DFT results

* Rh2In2Sn(100) surface (space group P4/mbm, no. 127), 10.6 Å slab: r²SCAN+SOC density of states within about 0.2 eV of the Fermi level 0.555 states/eV per atom
* MgHgTe2(100) surface (space group Pmn21, no. 31), 6.9 Å slab: HISS+SOC calculated smallest direct gap 2.360 eV
* La2AlSi (space group Pmc21, no. 26): r2SCAN lattice constant a 4.162 Å, lattice constant b 6.146 Å, lattice constant c 8.626 Å
* RbK2Ag3C6 (space group C2/m, no. 12): MACE-MPA-0 (machine-learned potential) volume 26 Å³ per atom
* NiCo3Al2 (space group P4/mmm): optB86b-vdW net moment 0.4 μB per atom
* RhGaSe3, neutral point defect V(Rh) in a sheet, supercell size: 20 atoms, reference: pure elements: PBEsol (remark: doubtful: the cell, or its vacuum, may be too small for this result) defect formation energy 2.2 eV
* TaPtSe3Te (space group Cm, no. 8), sheet, N = 4 layers: HSE06+D3(BJ) density of states within about 0.2 eV of the Fermi level 0.451 states/eV per atom
* B5N4P (space group I-4): HSE06 calculated widest gap near the Fermi level 4.277 eV, calculated gap between filled and empty levels 4.277 eV
* Co3Cu(11-20) surface (space group R-3m, no. 166), 3.7 Å slab: r2SCAN surface energy 2.4 J/m²
* ScZrRuGa (space group P4mm), (110) surface, 4.6 Å film: rev-vdW-DF2 (remark: doubtful: it includes the strain energy of another functional's geometry) surface energy 1.8 J/m²
* Mg2Zn3Ga4 (space group Fmmm), Cu substituting for Ga, 1 in 16: HSE06 density of states within about 0.4 eV of the Fermi level 0.292 states/eV per atom
* Na2HSI (space group P21/m, no. 11), neutral point defect V(I), supercell size: 40 atoms: TASK largest spin moment on one atom 0.006 μB